[Ziman's formula (on r2SCAN's electron-phonon coupling, with PBEsol's spin-orbit correction)] tetragonal ordered Ta2.5Nb0.5Re2 in P4/mmm, spin-orbit: if heavy: rise of the phonon-limited resistivity with temperature at 300 K in r2SCAN, with any correction for spin-orbit coupling = 0.368 % per K